DFT results

Formula; Symmetry; Case; experimental value; Method; ΔHf [eV per atom]
Ag₂CoO₂; P-3m1, #164; -; -; r2SCAN meta-GGA; -0.79
CuS₄; P2, #3; -; -; DFT (PBE); -0.05
Sn₄Sb₃; R-3m, #166; -; -; r2SCAN meta-GGA; 0.01
AcF3; P63/mmc; -; -; r2SCAN+rVV10; -4.61
Tl₂Cu₂HfTe₄; P4₂/mcm, #132; -; -; r2SCAN+rVV10; -0.45
Mn₃Ge₂Sb; P6₃/mmc, #194; -; -; r2SCAN meta-GGA; -0.13
VClF; I4₁md, #109; -; -; r2SCAN+U; -2.20
Ta3Ir; Pm-3n; -; -; r2SCAN meta-GGA; -0.54
Au₂InBSe₄; C2/c, #15; -; -; r2SCAN+rVV10; -0.24
BaFeGe₂O₆; C2/c, #15; -; -; r2SCAN+U; -2.17
Li₂ZnB₂O₅; P1, #1; -; -; r2SCAN meta-GGA; -2.36
Na₂Sr₃Si₅; Cmcm, #63; -; -; DFT (PBE); -0.27
Na₅MgSiAs; P-3m1, #164; -; -; DFT (PBE); -0.22
Ca₃CdPb₂; P4/nmm, #129; -; -; r2SCAN meta-GGA; -0.60
Bi2O3; Cm; -; Bi2O3 (P21/c): formation enthalpy = -577 kJ/mol (298 K); r2SCAN+rVV10; -1.19
B₆P; R-3m, #166; -; "formation enthalpy = -129.7 kJ/mol (298 K, from white phosphorus; uncertainty up to 25 kcal/mol; assumed Debye temperature used, vapour equilibrium)"; r2SCAN meta-GGA; -0.33
Sr₂FeMoO₆; P2₁/c, #14; -; -; r2SCAN+U; -2.56
La2SbAs; R-3m; -; -; r2SCAN meta-GGA; -1.67
Ba₂VWO₆; Fm-3m, #225; -; -; r2SCAN+rVV10; -2.98
K2LiAlP2; P-4m2; -; -; HSEsol; -0.67
Cs₃EuI₅; I4/mcm, #140; -; -; DFT (PBE); -1.53
CaB₂O₄; C2/c, #15; nonmagnetic calculation; CaB2O4 (Pbcn): formation enthalpy = -2022.1 kJ/mol (298 K); r2SCAN+U; -2.97
Tl₂YAuTe₃; P2₁/m, #11; -; -; r2SCAN+rVV10; -0.75
La₅Cu₃O₁₁; P4/mmm, #123; -; -; DFT (PBE); -2.41
BaCu₂Ge₂; C2/m, #12; -; -; r2SCAN meta-GGA; -0.34
Ag5Bi3O12; R-3; -; -; r2SCAN meta-GGA; -0.53
Sc4P; Pbcm; -; -; r2SCAN meta-GGA; -0.64
InPaF₆; I4, #79; -; -; r2SCAN meta-GGA; -3.51
Rb₃AuO; Cmcm, #63; -; -; r2SCAN meta-GGA; -0.76
brookite TiO₂; Pbca, #61; -; formation enthalpy = -941.8 kJ/mol, or -3.254 eV/atom (brookite, 298 K); r2SCAN meta-GGA; -3.32
V₄H₇; P-43m, #215; -; -; r2SCAN meta-GGA; -0.22
YCo₄As₃; P4/mmm, #123; -; -; DFT (PBE); -0.46